Computed values

When tetragonal Ba₂FePbO₆ [P4/mmm, No. 123] is calculated with GGA-PBEsol, the net moment is 0.35 μB per atom. We ran LDA+SOC on orthorhombic TiIrGe [Pnma, No. 62] (remark: doubtful: it includes the strain energy of another functional's geometry) and found that its energy of formation is -0.74 eV per atom. We ran MACE-MPA-0 (machine-learned potential) on Mn14CrCo [P4/mmm] (remark: without LO-TO splitting) and found that its top optical phonon is 189 cm⁻¹. When D022 VAl₃ [I4/mmm, No. 139] ([100]–[001] shear strain: +3.6%) is calculated with WC, the density of states within about 0.2 eV of the Fermi level is 0.250 states/eV per atom and the mean Fermi velocity is 1.990 10⁵ m/s.